Calculated properties

At the PBEsol level, Ta4SiCN2 in Pmm2, no. 25 (remark: doubtful: the average over energy may be far from the value at the Fermi level itself, and can even change the other way) shows a mean density of states in a window of roughly ±0.2 eV centred on E_F of 0.333 states/eV per atom. At the PET-OMat-S (machine-learned potential) level, In3Se2S2 in C2/m, no. 12 (-4.5% equibiaxial strain in (001)) shows a wavenumber of the lowest-lying optical phonon at the Brillouin zone centre (negative if imaginary) of 52.50 cm^-1. At the LDA level, rhodium(III) bromide in C2/m, no. 12 (pressurized to 4 GPa) shows a calculated electronic band gap of 0.84 eV. According to HSE06, Ba2AlTaO6 in Fm-3m has a CBM effective mass of 0.84 m_e. According to PET-MAD-S 1.6 (machine-learned potential), MgCu2SiSeTe3 in Cm (+2.25% biaxial strain in the (001) plane) (remark: without LO-TO splitting) has a top zone-centre optical mode of 359 cm^-1. According to r²SCAN, Ta2TiN3 in P-62c has a formation energy from the elements of -1.49 eV atom⁻¹. At the DD-r²SCANH level, PtBaSeO6 in P312, no. 149 shows a calculated smallest direct gap of 4.699 eV. According to r²SCAN, Sn2Ge3SiN8 in R3m, no. 160 (remark: doubtful) has a hole eff. mass (directional harmonic avg.) of 1.461 m_e.